{"compound": "Bi2Sb2SeTe5", "system": "neutral Bi vacancy (next to 1 Se and 5 Te) in a sheet, 20-atom cell, from the pure elements", "method": "SevenNet-l3i5 (machine-learned potential)", "E_form [eV]": 1.48}
{"compound": "Cs2 O1", "space_group": "Pnnm", "system": "(001) slab, t_film = 10.5 Å", "method": "DFT (PBEsol)", "IP [eV]": 1.67}
{"compound": "wurtzite BeSe", "space_group": "P6₃mc", "system": "(11-20) slab, t_film = 3.7 Å", "method": "HSE03", "calculated smallest direct gap [eV]": 4.617, "measured": "bulk BeSe (zincblende, F-43m): smallest direct gap = 5.5 eV (direct gap at zone centre)"}
{"compound": "Al1 As1 Ga1 N1", "space_group": "R3m", "system": "neutral Ga monovacancy, simulation box of 28 atoms", "method": "r2SCAN meta-GGA", "average DOS within approximately ±0.4 eV of the Fermi level [states/eV per atom]": 0.166}
{"compound": "B1 Be2 Cs1 F2 O3", "space_group": "R32", "system": "neutral F monovacancy, 36-site supercell, all Δμ = 0 relative to the elemental phases", "method": "r2SCAN meta-GGA", "remark": "doubtful: it includes the strain energy of another functional's geometry", "E_form [eV]": 6.98}
{"compound": "Mo2 Ta2 W1", "space_group": "Fmmm", "method": "DFT (PBEsol)", "ΔHf [eV atom⁻¹]": -0.06}
{"compound": "Cu3Au-type TiPt₃", "system": "(111) slab, t_film = 11.3 Å", "method": "r2SCAN meta-GGA", "mean nearest-neighbour distance [Å]": 2.669, "geometric slab thickness excluding atomic radii [Å]": 9.053, "shortest interatomic distance d_min [Å]": 2.604}
{"compound": "Ge2 Se1 Sn1 Te2", "space_group": "P3m1", "system": "substitutional Sb on the Ge site (next to 6 Te), sublattice concentration 1/8", "method": "DFT-LDA", "lattice parameter a [Å]": 4.147, "c-axis length [Å]": 10.45, "average of the 6 shortest interatomic distances from the doping site [Å]": 3.037, "ΔV_atom/V_atom [%]": 1.124}
{"compound": "ScNbSi2", "space_group": "Pmn21", "system": "(110) surface, 9.8 Å film", "method": "PET-OMAD-S+D3(BJ) (machine-learned potential)", "γ_surf [J m⁻²]": 2.59}
{"compound": "TiO2", "space_group": "P3221", "system": "(10-11) surface, 7.8 Å film", "method": "DFT (PBE)", "calculated smallest direct gap [eV]": 3.602, "measured": "bulk TiO2 (anatase, I41/amd): smallest direct gap = 3.5 eV"}
{"compound": "As2 O8 Sr3", "space_group": "R-3m", "system": "neutral O monovacancy (2-fold site), 52-site supercell, all Δμ = 0 relative to the elemental phases", "method": "DFT (PBEsol)", "remark": "doubtful: it includes the strain energy of another functional's geometry", "E_form [eV]": 2.71}
{"compound": "Al2 Ta1 Ti1", "space_group": "Pmmm", "system": "neutral antisite Al on the Ta sublattice, 32-site supercell, all Δμ = 0 relative to the elemental phases", "method": "DFT (PBE)", "remark": "doubtful: it includes the strain energy of another functional's geometry", "E_form [eV]": -0.26}
{"compound": "Ge1 Hf1 N8 Si4", "space_group": "Pm", "method": "MACE-MPA-0+D3(BJ) (machine-learned potential)", "volume [A^3/atom]": 11.6}
{"compound": "Ge2 Nb1 Ti1", "space_group": "Cmmm", "method": "MACE-MPA-0 (machine-learned potential)", "volume [A^3/atom]": 16.6}
{"compound": "Cs2SnICl5", "space_group": "I4mm", "method": "DFT (PBE)", "volume [A^3/atom]": 37.2}
{"compound": "B2NP", "space_group": "P3m1", "system": "(11-20) surface, 7.2 Å film", "method": "HSE06 hybrid DFT", "CBM depth below vacuum [eV]": 3.48}